a free-standing (001) film of 6 cation layers cut from polar orthorhombic (Pca21) HfO2, polar axis c, 1×2 cell, with 2 × (OH⁻ added on the positive face and H⁺ added on the negative face), doped with 1 Al for Hf and 1 F for O per 52 Å² cell, dopants in the middle layers / r2SCAN+rVV10 (remark: not checked against measurements; includes a rearrangement of a face) / solution energy per aluminium atom from corundum and HF, releasing monoclinic HfO2 and H2O: -0.352 eV per Al
isolated slab with 6 metal-atom layers built from bulk P21/c ZrO2 in the (001) orientation, 2×1 cell, bare, doped with 1 Al for Zr and 1 interstitial H per 54 Å² cell, dopants in the middle layers / r2SCAN on r2SCAN+rVV10 geometries (remark: not checked against measurements) / solution energy (corundum and H2O consumed, monoclinic ZrO2 formed): 0.802 eV per Al / absolute difference in vacuum-level step between the doped and undoped films: 0.07 eV